Computed values

When a (101̄0)-oriented slab of Cu₇Zn₂ (ca. 12 Å thick, outermost copper exchanged for nickel) is calculated with r2SCAN, the work function Φ is 4.71 eV.

When the (001) surface of MnGaSn (I4/mmm) (12.2 Å film) is calculated with HSE06 (remark: doubtful), the work function Φ is 4.73 eV.

When the (001) surface of Hf₄S (P2/c) (5.7 Å thin film) is calculated with rMS-RPBEl, the work function Φ is 3.14 eV.

We ran PBEsol on the (110) surface of Ru2AuAl3 (P4/mmm) (10.9 Å film) and found that its work function Φ is 4.83 eV.

When the (100) surface of Ti₃Ag (P4/nmm) (5.7 Å thin film) is calculated with HSE03 (remark: doubtful: the cells may differ in a second way, such as a distortion that only some of them made, so their differences needn't come from the stated change), the work function Φ is 3.66 eV.

When the (111) surface of Cs2TaI6 (Fm-3m) (6.6 Å film) is calculated with LDA, the work function Φ is 4.09 eV.

We ran PBEsol on the (101̄0) surface of BaRh₂In (R3̄m) (8.0 Å thin film) and found that its work function Φ is 3.41 eV.

We ran HSE06 on Pb incorporated on the In sublattice (Pb_In) (4-fold site) in a sheet of zinc indium sulfide (ZnIn₂S₄) (sublattice concentration 1/8) (remark: doubtful) and found that its work function Φ is 5.95 eV.